Simulation summary

- (101) surface of α-cristobalite SiO2 with 4.9 Q³ silanols/nm², band of the Si-O stretch of OH bonded to Si (mixed with the bend of OH bonded to Si; motion of the slab's own bonds; the higher in wavenumber of 2 such; one mode per cell) at the reacting site before the step O-MoOCl3* + H2S → O-MoOCl2(SH)* + HCl (earlier: MoOCl4 binds at O-H and loses Cl as HCl), computational cell 1.6 nm² in area: DFT-PBEsol (remark: such values missed their lab check in r2SCAN+rVV10) harmonic frequency ω 908 cm⁻¹